Computed values

rev-vdW-DF2 gives the conversion of adsorbed RuF₅ and adsorbed AlH₂ into adsorbed RuF₄ and adsorbed AlH₂F on Al/Ru-terminated RuAl(110) (remark: this method missed its lab check; the saddle has no imaginary mode on a rigid slab; a lower minimum lies just before the saddle; the top lies below the separated reactants or products) a ΔE‡ from the separately adsorbed reactants of -0.14 eV. r²SCAN+rVV10//rev-vdW-DF2 gives the reaction Ir(EtCp)(chd)* + O* → Ir(chd)* + cyclo[C(CH2CH3)(O)CHCHCHCH]* on Ir(100) (chd: 1,3-cyclohexadiene) (remark: the same calculation in rev-vdW-DF2 missed its lab check; an adsorbed state has a lower form, perhaps behind a barrier; DFT didn't follow the whole path) a ΔE‡ from the separately adsorbed reactants of 0.28 eV. r²SCAN+rVV10//rev-vdW-DF2 gives the reaction Rh(C2H4)2(Cp)* + H* → Rh(C2H4)2* + CpH* on Rh(100) (remark: the same calculation in rev-vdW-DF2 missed its lab check; an adsorbate's ring lies on the surface, and has nearly left its metal; the path may rise further; the barrier may be far too high, as the path may not begin at the reactant's lowest pose; only an estimate, as no saddle converged) a ΔE‡ from the separately adsorbed reactants of 1.08 eV. RPBE//rev-vdW-DF2 predicts that the reaction CH₃CH₂OH* + I* → CH₃CH₂O* + HI* on Mo(110) precovered with 5.3 I per nm² (slab area 1.12 × 10⁻¹⁴ cm² per cell) (remark: the layer rearranges into a higher form than its reference, and a lower one may exist) has a ΔE‡ from the separately adsorbed reactants of 1.84 eV, an Ea of the reverse step, with the products adsorbed apart as the reference of 0.71 eV and a transition-state destabilization relative to the clean surface, both energies referenced to the gas (positive = less stable) of 1.85 eV. RPBE//rev-vdW-DF2 gives the reaction Ti(N(CH3)2)2Cl2* + Si* → Ti(N(CH3)2)2Cl* + SiCl* on Si/Ti-terminated C54-TiSi2(131) (axes a < b < c) (remark: the saddle has no imaginary mode on a rigid slab; the barrier may be too low, as DFT didn't follow the whole path) a ΔE‡ from the separately adsorbed reactants of 1.00 eV. rev-vdW-DF2 gives the reaction SiBr* + H* → HBr* + Si* on Mo/Si-terminated tetragonal MoSi2(110) (remark: this method missed its lab check; the path's real top is probably higher; only an estimate, as no saddle converged) a ΔE‡ from the separately adsorbed reactants of 1.22 eV. RPBE//rev-vdW-DF2 predicts that the reaction Ni(CH2CHCH2)(Cp)* + H* → Ni(Cp)* + CH3CHCH2* on Al-terminated Ni2Al3(10-11) (remark: only an estimate, as no saddle converged) has a ΔE‡ from the separately adsorbed reactants of 1.11 eV. r²SCAN+rVV10//rev-vdW-DF2 gives the reaction Hf(N(CH3)2)3(Cp)* + H* → Hf(N(CH3)2)2(Cp)* + HN(CH3)2* on Hf/N-terminated HfN(100) (remark: the same calculation in rev-vdW-DF2 missed its lab check; a lower path, on which other bonds change too, may exist; only an estimate, as no saddle converged) a ΔE‡ from the separately adsorbed reactants of 3.09 eV.